DFT results

## rhombohedral HfAlC2 (space group R-3m), +1% biaxial strain in the (0001) plane
optB88-vdW results
DOS within ~0.2 eV of EF: 0.535 states/eV per atom
mean Fermi speed: 4.509 10⁵ m/s

## orthorhombic CoPtNiAl (space group Pmmm)
GGA-PBE results
DOS within ~0.2 eV of EF: 1.008 states/eV per atom
mean Fermi speed: 2.379 10⁵ m/s
spin polarization around the Fermi energy: -59.34 %
highest spin magnetic moment among all atomic sites: 1.239 μ_B

## MoReS4, 2D sheet, +0.8% biaxial strain in its plane
GGA-PBEsol results
DOS within ~0.2 eV of EF: 0.579 states/eV per atom
E_strained − E_unstrained: 1.480 meV atom⁻¹
mean in-plane stress (σxx + σyy)/2 (negative in compression): 0.927 N/m

## orthorhombic Ag6GaSb (space group Pmm2)
GGA-PBEsol results
DOS within ~0.2 eV of EF: 0.281 states/eV per atom

## tetragonal CrMoN2 (space group P4/mmm)
AM05 results
DOS within ~0.2 eV of EF: 0.734 states/eV per atom
mean Fermi speed: 3.812 10⁵ m/s
spin polarization around the Fermi energy: 13.61 %
highest spin magnetic moment among all atomic sites: 2.208 μ_B

## beta-Sc
SCAN results
DOS within ~0.2 eV of EF: 2.207 states/eV per atom
mean Fermi speed: 2.434 10⁵ m/s

## Ni3S2 (space group R32), -2.4% uniaxial strain along [11-20]
GGA-PBEsol results
DOS within ~0.2 eV of EF: 0.385 states/eV per atom
E_strained − E_unstrained: 3.749 meV atom⁻¹
applied uniaxial stress (σ > 0 for tension): -3.741 GPa

## rock salt TiN
PBE+SOC results
DOS within ~0.2 eV of EF: 0.407 states/eV per atom
mean Fermi speed: 7.236 10⁵ m/s

## hexagonal LaZn5 (space group P6/mmm)
GGA-PBE results
DOS within ~0.2 eV of EF: 0.397 states/eV per atom

## tetragonal Ta2PbSiGe4 (space group P-42m), -2% biaxial strain in the (001) plane
GGA-PBE results
DOS within ~0.2 eV of EF: 0.680 states/eV per atom
E_strained − E_unstrained: 2.951 meV atom⁻¹
direction-averaged in-plane stress σip (positive for tension): -0.867 GPa

## rhombohedral HfNbCN (space group R3m), +3% uniaxial strain along [1-100], other dimensions held
TPSS results
DOS within ~0.2 eV of EF: 0.347 states/eV per atom
mean Fermi speed: 6.434 10⁵ m/s

## cubic KSrNbTaO6 (space group F-43m), on the lattice of KSrNbBiO6
GGA-PBEsol results
DOS within ~0.2 eV of EF: 0.205 states/eV per atom